Simulation summary

Q: What does r2SCAN+rVV10 give for the etch step (*Si)2(*SiH)SiCl + HF(g) → (*Si)2SiClF + *SiH2 (HF breaking the Si-Si dimer bond) on (2×1)-reconstructed Si(100) surface with each dimer atom capped by a single H (1.18 nm² cell) (remark: its k-points omit Γ, so the gap may be too wide)?
A: The energy of the highest occupied state of the initial slab, referenced to vacuum is -5.46 eV and the slab LUMO energy vs. vacuum before the reaction step is -3.78 eV.

Task: estimate the r2SCAN+rVV10 result for the etch step (*O)3Si(CF3) + HF(g) → (*O)3SiF + CHF3(g) (HF replacing CF3) on α-cristobalite SiO2(101) at a single-silanol coverage of 4.9 groups/nm² (1.63 nm² cell).
Answer: highest occupied energy level of the slab relative to vacuum after the reaction step and removal of any gaseous product -8.22 eV, lowest unoccupied energy level of the slab relative to vacuum after the reaction step and removal of any gaseous product -1.53 eV and change in perpendicular dipole moment per cell from the starting surface to the end of the step (positive towards the vacuum, any evolved gas removed) 0.17 e Å